DFT results

Q: What does DFT-LDA give for GeSb$_{2}$S$_{2}$Te$_{2}$ in Cm (remark: doubtful: it includes the strain energy of another functional's geometry)?
A: The formation energy is -0.08 eV/atom.

Task: estimate the optB88-vdW result for SnSi$_{2}$CGe$_{2}$ in P3m1 (remark: doubtful: it includes the strain energy of another functional's geometry).
Answer: formation energy 0.37 eV/atom